DFT results

DFT (PBEsol) run on rock-salt CrN (Fm-3m), Ti substituting for Cr, 1 in 16 (remark: not the ground state) finished: unit-cell parameter a = 4.066 angstrom, average distance from the dopant site to its 6 nearest neighbors = 2.068 angstrom, relative change in mean atomic volume = 1.353 %
r2SCAN meta-GGA run on Ag2CdSnS3Se (#8) finished: unit-cell parameter a = 8.259 angstrom, lattice constant b = 8.146 angstrom, c = 7.295 angstrom
r2SCAN meta-GGA run on tin germanide (SnGe5) (#4) finished: unit-cell parameter a = 6.039 angstrom, lattice constant b = 6.117 angstrom, c = 7.336 angstrom
r2SCAN meta-GGA run on NaBeP (P-6m2) finished: unit-cell parameter a = 3.664 angstrom, c = 4.457 angstrom